First-principles data

With GGA-PBE, we obtain for rock-salt TiN (Fm-3m) (+0.75% biaxial strain in the (001) plane) a N(E) within ~0.2 eV of E_F of 0.436 states/eV per atom, a mean Fermi velocity ⟨v_F⟩ of 6.856 10⁵ m/s, an energy difference ΔE with respect to the unstrained lattice of 1.933 meV/atom and a mean biaxial stress (tension positive) of 4.564 GPa.
Calculations on TaRhIr2 (P4/mmm, No. 123) with BLYP yield a N(E) within ~0.2 eV of E_F of 0.403 states/eV per atom and a mean Fermi velocity ⟨v_F⟩ of 6.285 10⁵ m/s.
Calculations on LaIr5 (P6/mmm, No. 191) with LAK yield a N(E) within ~0.2 eV of E_F of 1.234 states/eV per atom.
Calculations on WReS2Se2 (P3m1) with optB88-vdW yield a N(E) within ~0.2 eV of E_F of 0.616 states/eV per atom.
Calculations on tetragonal SnP ((001) in-plane biaxial strain of -3%, no out-of-plane cell relaxation) with PBEsol+D3(BJ) yield a N(E) within ~0.2 eV of E_F of 0.230 states/eV per atom and a mean Fermi velocity ⟨v_F⟩ of 14.18 10⁵ m/s.
With LDA, we obtain for BaAg3Ga4 (P4/mmm, No. 123) a N(E) within ~0.2 eV of E_F of 0.486 states/eV per atom.
Calculations on GeIn2S2Te2 (I-4m2, No. 119) (in the GeAs2S2Te2 lattice) with vdW-DF-cx yield a N(E) within ~0.2 eV of E_F of 0.293 states/eV per atom.
Calculations on fcc Ni with GGA-PBE yield a N(E) within ~0.2 eV of E_F of 1.677 states/eV per atom, a mean Fermi velocity ⟨v_F⟩ of 2.811 10⁵ m/s, a spin polarization around the Fermi energy of -78.91 %, an isotropic shear modulus μ (Hill approximation) of 96.64 GPa, a Hill-averaged Young's modulus of 249.7 GPa and a C11 of 280.3 GPa. In the lab, Ni (Fm-3m) shows a shear modulus of 79 GPa (soft-annealed), a Young's modulus of 205 GPa (fcc, polycrystal) and a C11 of 245 GPa (single crystal, 300 K).
With WC, we obtain for In2Ga3PSb4 (R3m, No. 160) (-3% equibiaxial strain in (10-10)) (remark: doubtful: the k-mesh, or the interpolation on it, may be too coarse) a N(E) within ~0.2 eV of E_F of 0.078 states/eV per atom.
Calculations on SnSbCl (P3m1) (at 2 GPa) with rVV10 (remark: doubtful) yield a N(E) within ~0.2 eV of E_F of 0.290 states/eV per atom.
Calculations on HfZr2CN2 (P3m1, No. 156) with AM05 yield a N(E) within ~0.2 eV of E_F of 0.288 states/eV per atom.
Calculations on YB6 (Pm-3m) with WC yield a N(E) within ~0.2 eV of E_F of 0.121 states/eV per atom.